First-principles data

Formula & Method & Remark & Result \\
\hline
crystalline Os$_3$Ta/HfSiO$_4$ gate stack & r²SCAN & a learned potential made the glass; this method failed its lab check & effective work function 4.778 eV \\
AlAs0.5625Sb0.4375/GaAs0.4375Sb0.5625 on InP(001) & HSE06 + spin-orbit coupling & - & conduction band step from the first layer to the second layer -0.282 eV; valence band step from the second layer to the first layer -0.578 eV; computed E$_g$(first layer) 1.553 eV; computed E$_g$(second layer) 0.693 eV \\